Computed values

PBEsol at r2SCAN's lattice predicts that the carbon–carbon complex (C(Si)–C(i)) in 4H-silicon carbide (4H polytype, charge +2, Cs symmetry, local vibrational mode: the 2nd highest of 5) has a wave number within the harmonic approximation of 1192 1/cm.
DFT-r2SCAN gives the barium–hydrogen complex (Ba(Hf)–H(i)) in monoclinic hafnia [P21/c] (charge -1, C1 symmetry, local vibrational mode: the 2nd highest of 2, a bend or wag of H across its bond to O) a wave number within the harmonic approximation of 947 1/cm and a harmonic vibrational frequency with ¹⁸O substituted for ¹⁶O at an O site 0.97 Å from the defect H atom of 944 1/cm.
DFT-r2SCAN predicts that the nitrogen self-interstitial (N(i)) in gallium(III) nitride (charge -1, Cs symmetry, local vibrational mode: the highest of 5, mainly a stretch of N-N) has a wave number within the harmonic approximation of 1062 1/cm, a localised-mode wavenumber in the harmonic approximation for ¹⁵N rather than ¹⁴N on the defect's N site of 1046 1/cm and a vibrational frequency in the harmonic approximation with an N at 1.45 Å from the defect's N labeled as ¹⁵N rather than ¹⁴N of 1042 1/cm.
r2SCAN+rVV10 predicts that a gain peak (mostly the N-H stretch of hydrogen-bonded NH bonded to three Al) in the infrared difference spectrum (after less before, reacting groups only, field normal to the surface, 20 cm-1 line width) of the step N-H* + SiMe3(NMe2) → N-SiMe3* + HNMe2 on AlN(10-10), with one NH2 on each top Al and one H on each top N (0.9 nm² cell) (remark: the product may have lower forms) has a wave number (harmonic) of 3225 1/cm.
rev-vdW-DF2 gives the band of the Si-O stretch of OH bonded to Hf and Si (mixed with the motion of the slab's own bonds; one mode per cell) at the reacting site before the step Hf-O-H* + SiH3(NiPr2) → Hf-O-SiH3* + HNiPr2 (earlier: HfCl4 binds at O-H and loses Cl as HCl, then H2O replaces the grafted group's Cl with OH, releasing HCl (three times)) on OH-terminated α-cristobalite SiO2(101) with 4.9 single Si-OH groups per nm² (1.6 nm² cell) (remark: such values missed their lab check in r2SCAN+rVV10) a wave number (harmonic) of 835 1/cm.
PBEsol at r2SCAN's lattice gives the aluminum–hydrogen complex (Al(Ga)–H(i)) in monoclinic IGZO [P2/m] (Ga and Zn ordered in rows, charge +1, C1 but nearly Cs symmetry, local vibrational mode: the 3rd highest of 4) (remark: its lab check passed, but had no case like this; may lie within the host's longitudinal optical band) a wave number within the harmonic approximation of 712 1/cm.
ωB97X-D3(BJ) gives gaseous SnCl2⁺ (doublet, cation of: tin dichloride) a mode 1 harmonic frequency (3 modes sorted low to high) of 99 1/cm, a mode 2 harmonic frequency (3 modes sorted low to high) of 390 1/cm and a mode 3 harmonic frequency (3 modes sorted low to high) of 424 1/cm.
DFT-PBEsol predicts that the band of the Ge-H stretch of GeH bonded to three Si (one mode per cell) at the reacting site after the step GeH4(g) → GeH3* + H* (at neighbouring atoms of two dimers in one row (bare Ge and bare Ge)) on clean Si(001)-2×1 (2.4 nm² cell) (remark: the product may have lower forms) has a wave number (harmonic) of 1992 1/cm.
RPBE at r2SCAN's lattice gives interstitial H next to interstitial H in monoclinic ZrO2 [P21/c] (charge 0, C1 symmetry, local vibrational mode: the highest of 4, mainly a stretch of H-H) a wave number within the harmonic approximation of 4179 1/cm.
rev-vdW-DF2 predicts that the band of the symmetric N-H stretch of hydrogen-bonded NH2 bonded to Si (one mode per cell) at the reacting site before the step N-MoCl4* + NH3 → N-MoCl3(NH2)* + HCl (earlier: MoCl5 binds at N-H and loses Cl as HCl; one surface proton had also moved) on β-Si3N4(0001) with 6.0 NH2/nm² and 6.0 NH/nm² (1.5 nm² cell) (remark: such values missed their lab check in r2SCAN+rVV10) has a wave number (harmonic) of 3354 1/cm.
r2SCAN+rVV10 predicts that a loss peak (mostly the O-H stretch of hydrogen-bonded OH bonded to two Al) in the infrared difference spectrum (after less before, reacting groups only, field normal to the surface, 20 cm-1 line width) of the step O-MoF5* + H2O → O-MoF4(OH)* + HF (earlier: MoF6 binds at O-H and loses F as HF) on hydroxylated α-Al2O3(0001) surface with 15.3 bridging OH groups per nm² (1.4 nm² cell) (remark: such values missed their lab check in r2SCAN+rVV10; the product may have lower forms) has a wave number (harmonic) of 3824 1/cm.
DFT-r2SCAN predicts that the nitrogen–hydrogen complex (N(O)–H(i)) in bixbyite indium(III) oxide (charge 0, C1 symmetry, local vibrational mode: the 3rd highest of 4, a bend or wag of H across its bond to N) has a wave number within the harmonic approximation of 792 1/cm.
rev-vdW-DF2 predicts that the band of the bend of NH bonded to C and two Cu (the 2nd highest in wavenumber of 4 such; one mode per cell) at the reacting site after the step aniline → NHPh* + H* (aniline dissociates at a bond to H) on bare Cu(111) (0.9 nm² cell) (remark: such values missed their lab check in r2SCAN+rVV10; the product may have lower forms) has a wave number (harmonic) of 567 1/cm.
HSE06 at r2SCAN's lattice predicts that the nitrogen–tantalum complex (NO–TaHf) in monoclinic HZO [Pc] (polar orthorhombic phase, Hf and Zr in alternate (001) planes, charge 0, at a 4-fold site of O, C1 symmetry, local vibrational mode: the only one) (remark: its lab check passed, but had no case like this; may lie within the host's longitudinal optical band) has a wave number within the harmonic approximation of 806 1/cm.
RPBE gives C on S's site next to Ti on Mo's site in 2H-MoS2 [P63/mmc] (2H polytype, at the measured lattice, charge -1, Cs symmetry, local vibrational mode: the highest of 3) a wave number within the harmonic approximation of 629 1/cm.
rev-vdW-DF2 gives the band of the bend of NH bonded to N and two Ru (the lower in wavenumber of 2 such; one mode per cell) at the reacting site after the step N2H4 → NHNH2* + H* (N2H4 dissociates at a bond to H) on bare Ru(0001) (1.0 nm² cell) (remark: such values missed their lab check in r2SCAN+rVV10; the product may have lower forms) a wave number (harmonic) of 685 1/cm.
ωB97X-D3(BJ) predicts that gaseous BF2Br⁻ (doublet, anion of: bromodifluoroborane) (remark: the ion is at best metastable) has a mode 1 harmonic frequency (6 modes sorted low to high) of 219 1/cm, a mode 2 harmonic frequency (6 modes sorted low to high) of 236 1/cm, a mode 3 harmonic frequency (6 modes sorted low to high) of 492 1/cm, a mode 4 harmonic frequency (6 modes sorted low to high) of 532 1/cm, a mode 5 harmonic frequency (6 modes sorted low to high) of 980 1/cm and a mode 6 harmonic frequency (6 modes sorted low to high) of 1126 1/cm.
PBEsol at r2SCAN's lattice predicts that the aluminum–hydrogen complex (Al(C)–H(i)) in cubic diamond (carbon) (charge 0, Cs symmetry, local vibrational mode: the 2nd highest of 2) has a wave number within the harmonic approximation of 2055 1/cm.
PBEsol at r2SCAN's lattice predicts that the copper–fluorine complex (CuZn–FO) in zinc(II) oxide (charge +1, Cs symmetry, local vibrational mode: the highest of 2, in a phonon gap) (remark: its lab check passed, but had no case like this) has a wave number within the harmonic approximation of 284 1/cm.
DFT-PBEsol gives the band of the bend of GeH bonded to three Ge (the lower in wavenumber of 2 such; one mode per cell) at the reacting site after the step O-H* + Hf(NMe2)4 → O-Hf(NMe2)3* + HNMe2 on Ge(100)-(2×1), with one OH and one H on each dimer, and every OH on the same side of the row (1.3 nm² cell) (remark: the product may have lower forms) a wave number (harmonic) of 506 1/cm.
DFT-PBEsol gives the band of the bend of OH bonded to three La (the 2nd highest in wavenumber of 6 such; one mode per cell) on hydroxylated (0001) surface of hexagonal La2O3 with 10.0 OH groups per square nanometer (1.2 nm² cell) (remark: such values missed their lab check in r2SCAN+rVV10; one of several forms of this termination) a wave number (harmonic) of 941 1/cm.
ωB97X-D3(BJ) gives gaseous Cu(CO) (name: carbonylcopper) a mode 1 harmonic frequency (3 modes sorted low to high) of 186 1/cm, a mode 2 harmonic frequency (3 modes sorted low to high) of 278 1/cm and a mode 3 harmonic frequency (3 modes sorted low to high) of 2111 1/cm.